First-principles data

1. amorphous InGaZnO4, O atom (bonded to 2 In and 1 Ga; 2.81 Å from the defect) at an O vacancy (charge 0; the missing O was bonded to 1 In, 2 Ga and 1 Zn; nearest metals Ga at 1.5 Å, Ga at 1.7 Å, Zn at 2.2 Å, In at 2.4 Å and Ga at 3.5 Å): HSE06 on r2SCAN geometries (remark: such values missed their lab check; a learned potential made the glass) NQCC C_Q for ¹⁷O 4.75 MHz